AM05 gives Cr3Mo3CN5 in P3m1 a density of states within about 0.4 eV of the Fermi energy of 0.710 states/eV per atom, a degree of spin polarisation around EF of 36.24 % and a largest on-site spin moment of 2.478 μB.

SevenNet-0 (machine-learned potential) predicts that Ge₂HfN₄ in Cc ((100)-plane biaxial strain: +1.5%) has an atomic volume of 12.4 A^3/atom.

r²SCAN predicts that Sc2O3 in Ia-3 (on the lattice of In2O3) has an average electron effective mass of 1.37 m_0.

PW91 predicts that Ga₅PtW₂ in P4/mmm (at the lattice parameters of W₂PtAl₅) has a density of states within about 0.2 eV of the Fermi energy of 0.611 states/eV per atom.

PET-OMat-S (machine-learned potential) gives Ti3Zn5 in P4/mmm a lowest zone-center optical phonon frequency (negative if imaginary) of 74.58 cm-1.

GGA-PBEsol predicts that Ba₃O₉Ti₂Zr in Cmm2 has a volumetric mass density of 6.090 g/cm3, a mean nearest-neighbor separation of 2.111 Å, a lattice parameter along the a axis of 5.697 Å, a length of lattice vector b of 17.10 Å, a lattice constant c of 4.159 Å and an avg. NN distance at the Zr site (6 neighbors) of 2.091 Å.

r²SCAN predicts that Ge₃MnNaO₈ in P-1 has a largest on-site spin moment of 3.650 μB.

r²SCAN gives Pb2Si3C2Ge3 in R3m a density of states within about 0.2 eV of the Fermi energy of 0.181 states/eV per atom.